DFT results

formula	symmetry	functional	result
BaSiTeO6	P312	DFT-r2SCAN	percent expansion of the a axis for 1% volume expansion 0.22; axial strain ε_c (%) at a volume strain of 1% 0.56
LiAsF6·3H2O	P63mc	r2SCAN+rVV10	percent expansion of the a axis for 1% volume expansion 0.21; axial strain ε_c (%) at a volume strain of 1% 0.57
SrAg2Si2	I4/mmm	DFT-r2SCAN	percent expansion of the a axis for 1% volume expansion 0.38; axial strain ε_c (%) at a volume strain of 1% 0.24
Y3Mg7Ru	P63/mmc	DFT-r2SCAN	percent expansion of the a axis for 1% volume expansion 0.35; axial strain ε_c (%) at a volume strain of 1% 0.30
Mg3CdTe4	P-4m2	r2SCAN+rVV10	percent expansion of the a axis for 1% volume expansion 0.33; axial strain ε_c (%) at a volume strain of 1% 0.34
scheelite-type CaWO4	-	DFT-r2SCAN	percent expansion of the a axis for 1% volume expansion 0.30; axial strain ε_c (%) at a volume strain of 1% 0.41
Ba2Bi2O2Te3	C2/m	r2SCAN+rVV10	percent expansion of the a axis for 1% volume expansion 0.45; relative change in lattice constant b (%) for a volume expansion of 1% 0.23; axial strain ε_c (%) at a volume strain of 1% 0.44
CdIn2SnAs4	I-42m	r2SCAN+rVV10	percent expansion of the a axis for 1% volume expansion 0.33; axial strain ε_c (%) at a volume strain of 1% 0.33
GeB3	Imma	DFT-r2SCAN	percent expansion of the a axis for 1% volume expansion 0.39; relative change in lattice constant b (%) for a volume expansion of 1% 0.31; axial strain ε_c (%) at a volume strain of 1% 0.30
V6Si5	Ibam	DFT-r2SCAN	percent expansion of the a axis for 1% volume expansion 0.32; relative change in lattice constant b (%) for a volume expansion of 1% 0.31; axial strain ε_c (%) at a volume strain of 1% 0.37
Ba2CrTaO6	P63/mmc	r2SCAN+U	percent expansion of the a axis for 1% volume expansion 0.34; axial strain ε_c (%) at a volume strain of 1% 0.31
ScAgGe	P-62m	DFT-r2SCAN	percent expansion of the a axis for 1% volume expansion 0.33; axial strain ε_c (%) at a volume strain of 1% 0.33
tetragonal PbO	-	r2SCAN+rVV10	percent expansion of the a axis for 1% volume expansion 0.03; axial strain ε_c (%) at a volume strain of 1% 0.93
Sr3HfRuO7	I4mm	DFT-r2SCAN	percent expansion of the a axis for 1% volume expansion 0.32; axial strain ε_c (%) at a volume strain of 1% 0.35
Lu4Hf3O12	P-1	DFT-r2SCAN	percent expansion of the a axis for 1% volume expansion 0.26; relative change in lattice constant b (%) for a volume expansion of 1% 0.27; axial strain ε_c (%) at a volume strain of 1% 0.47
ZrNb2C2	Immm	DFT-r2SCAN	percent expansion of the a axis for 1% volume expansion 0.31; relative change in lattice constant b (%) for a volume expansion of 1% 0.25; axial strain ε_c (%) at a volume strain of 1% 0.44
Ti3Pd5	P4/mmm	DFT-r2SCAN	percent expansion of the a axis for 1% volume expansion 0.34; axial strain ε_c (%) at a volume strain of 1% 0.32
wurtzite-derived ZnSiN2	-	DFT-r2SCAN	percent expansion of the a axis for 1% volume expansion 0.34; relative change in lattice constant b (%) for a volume expansion of 1% 0.35; axial strain ε_c (%) at a volume strain of 1% 0.31
CuFeO(PO4)	Pnma	r2SCAN+U	percent expansion of the a axis for 1% volume expansion 0.64; relative change in lattice constant b (%) for a volume expansion of 1% 0.17; axial strain ε_c (%) at a volume strain of 1% 0.19
monoclinic Cr3Te4	-	r2SCAN+rVV10	percent expansion of the a axis for 1% volume expansion 0.41; relative change in lattice constant b (%) for a volume expansion of 1% 0.28; axial strain ε_c (%) at a volume strain of 1% 0.32
YIr2B2	Fddd	DFT-r2SCAN	percent expansion of the a axis for 1% volume expansion 0.55; relative change in lattice constant b (%) for a volume expansion of 1% 0.26; axial strain ε_c (%) at a volume strain of 1% 0.19
BaNd2Mn2O7	I4/mmm	r2SCAN+U	percent expansion of the a axis for 1% volume expansion 0.35; axial strain ε_c (%) at a volume strain of 1% 0.31
LaCuMgSe3	P21/m	DFT-r2SCAN	percent expansion of the a axis for 1% volume expansion 0.50; relative change in lattice constant b (%) for a volume expansion of 1% 0.23; axial strain ε_c (%) at a volume strain of 1% 0.23
Sc3MgRu2	P4/mmm	DFT-r2SCAN	percent expansion of the a axis for 1% volume expansion 0.18; axial strain ε_c (%) at a volume strain of 1% 0.64